Ir3CoCr in P-1 / r²SCAN / enthalpy of formation: -0.08 eV/atom
Al2Cu4ZrSc in P4/mmm / r²SCAN / average Bader volume of Sc: 10.4 Å³ / average Bader volume of Zr: 13.7 Å³ / average Bader volume of Cu: 17.6 Å³ / average Bader volume of Al: 11.6 Å³
InNiTb in P-62m / r²SCAN / average volume per atom: 20.0 A^3/atom
InTiZrN in P-3m1 / r²SCAN / interband contribution to ε_2 at 3 eV: 13 / interband contribution to ε_2 at 5 eV: 11
Sn6Mg3Y in P2_1/m / r²SCAN / average partial charge on yttrium by Bader partitioning: 1.53 e / average partial charge on magnesium by Bader partitioning: 1.47 e / average partial charge on tin by Bader partitioning: -0.99 e
SrAgTl2Cl5 in Cmc2_1 / r2SCAN+rVV10 / average volume per atom: 28.1 A^3/atom
La10C4I15 in P-1 / r2SCAN+rVV10 / D(E_F) with spin-orbit interaction: 0.19 per eV per atom
HfGaF5 in C2/c / r²SCAN / electric field gradient V_zz at Ga: -3.77 ×10²¹ V/m² / (V_xx − V_yy)/V_zz at the Ga site: 0.38 / Ga NQCC (absolute value): 15.6 MHz / highest Ga NQR frequency: 7.97 MHz / electric field gradient V_zz at Hf: 33.9 ×10²¹ V/m² / (V_xx − V_yy)/V_zz at the Hf site: 0.52
Ca6PtP2 in P-62m / r2SCAN+rVV10 / g(E_F): 0.45 per eV per atom
K2PbPuTe4 in P2/m / HSE / theoretical E_g (direct): 0.27 eV
SnInTmBr6 in P312 / r2SCAN+rVV10 shifted to the HSE06 gap / n(E ⊥ c) at 589 nm: 2.23 / refractive index for 589 nm light polarised parallel to the c-axis: 2.17
Rh4SiSb3 in Pm / r²SCAN / minimum Rh–Si interatomic distance: 2.36 Å / minimum Rh–Sb interatomic distance: 2.56 Å